aqueous cleavage of the Zn-O bond of Zn(OH)(H2O)2-OZn(OH)(H2O)2 (a cluster model of an oxide of In, Ga, Zn or Sn, such as IGZO or ITO) by NH2OH (by its O), with 3 more explicit water molecules and 1 mol dm⁻³ etchant, entering group attaches to the metal first, not the most favourable route found
functional: r²SCAN-D4/SMD//B3LYP-D4
remark: this method missed its lab check; the metal has fewer neighbors than in many solids, so may react far more easily than its film; the metal may hold too few waters; ωB97M-V's barriers on metals are below measured ones; forms with a further bridge, which can be much lower, were left out
Gibbs energy barrier at 25 °C (largest rise from the reactants or any minimum reached first): 30.2 kJ/mol

Si-O cleavage by aqueous HF/HCl in a Si(OSiH3)(OH)2-OH cluster representing SiO2, 1 M pre-complexed etchant, +3 explicit H2O, associative route
functional: DLPNO-CCSD(T)/CBS//B3LYP-D4 plus ωB97M-V/SMD solvation
remark: this method missed its lab check
Gibbs energy barrier at 25 °C (largest rise from the reactants or any minimum reached first): 64.8 kJ/mol
log10 of the Eyring rate per bond in s⁻¹ (25 °C, 1 mol/L of preassociated etchant): 1.4

Si–Si bond oxidation by H2O2 in the presence of NH3 in water (SiH2(SiH3)-SiH3 cluster model of Si), 3 extra explicit water molecules, etchant 1 M with components pre-complexed, non-lowest alternative, multi-step oxidation
functional: DLPNO-CCSD(T)/CBS//B3LYP-D4 plus ωB97M-V/SMD solvation
remark: this method missed its lab check; rough, as a constrained structure stands in for a saddle
Gibbs energy barrier at 25 °C (largest rise from the reactants or any minimum reached first): 82.8 kJ/mol

Si-C bond cleavage of the SiF3-C2H5 cluster by the HF2⁻ anion in aqueous solution (pristine or plasma-exposed low-k film model), 3 added explicit waters, c(etchant) = 1 mol/L, along the associative path
functional: r²SCAN-D4/SMD//B3LYP-D4
remark: this method missed its lab check
Gibbs energy barrier at 25 °C (largest rise from the reactants or any minimum reached first): 95.5 kJ/mol
log10 of the Eyring rate per bond in s⁻¹ (25 °C, 1 mol/L of etchant): -3.9